When MoCl2 adsorbed on Mo(111) is calculated with RPBE//rev-vdW-DF2 (remark: the same calculation in rev-vdW-DF2 missed its lab check; some starts fell apart, so it may be short-lived), the formation energy relative to Mo(s), HCl(g) and H2(g) is -3.51 eV.

When N on O's site in amorphous InGaZnO4 of low density (4.75 g/cm³) (at an O site originally bonded to Zn at 2.06 Å, In at 2.07 Å, In at 2.09 Å, Fermi level at the conduction band minimum, against ½N2 and ½O2) is calculated with DFT-r2SCAN (remark: a learned potential made the glass; not checked against measurements, and a related check on crystals missed; one site in one model), the defect formation energy E^f[X^q] for q = +1 is 5.17 eV and the defect formation energy E^f[X^q] for q = -1 is 3.76 eV.

When adsorbed CH3C(CH)CHC(CH3)CH2O on Ru(0001) is calculated with r2SCAN+rVV10//rev-vdW-DF2 (remark: the same calculation in rev-vdW-DF2 missed its lab check), the formation energy E_f with respect to gaseous CH4, H2O and H2 is 4.99 eV.

We ran RPBE//rev-vdW-DF2 on atomic C on Ir(211) (remark: the same calculation in rev-vdW-DF2 missed its lab check) and found that its E_f (vs. CH4(g), H2(g)) is 1.58 eV.

When NH2* on Rh(111) with C5H5 preadsorbed at 1.3 nm⁻² (simulation cell of 1.57 nm² in the surface plane) is calculated with r2SCAN+rVV10//rev-vdW-DF2 (remark: the same calculation in rev-vdW-DF2 missed its lab check on clean surfaces; the slab's lower magnetic state isn't used), the E_f (vs. NH3(g), H2(g)) is -0.48 eV.